DFT results

Task: estimate the r2SCAN+rVV10 result for AlNi3O8Rb in R-3m, #166.
Answer: shear modulus 38 GPa and Young's modulus 95 GPa

Task: estimate the r2SCAN+U result for CrFeO3 in R-3, #148.
Answer: shear modulus 103 GPa and Young's modulus 267 GPa

Q: What does DFT (r2SCAN) give for CuGa3Ni2Sc3 in P-62m, #189 (spin polarisation off)?
A: The shear modulus is 58 GPa and the Young's modulus is 150 GPa.

Task: estimate the DFT (r2SCAN) result for OsSiTi in Pnma, #62 (spin polarisation off).
Answer: shear modulus 106 GPa and Young's modulus 275 GPa